Calculated properties

1. Q³ α-cristobalite SiO2(101) surface (4.9 SiOH nm⁻²), band of the umbrella of CH3 bonded to Si (3 modes per cell) at the reacting site before the step O-SiMe3* + MoO2Cl2 → O-MoO2Cl* + SiMe3Cl (earlier: SiMe3(NMe2) binds at O-H and loses NMe2 as HNMe2), 1.6 nm² per periodic cell: PBEsol (remark: such values missed their lab check in r2SCAN+rVV10) mean harmonic wavenumber weighted by IR intensity 1216 1/cm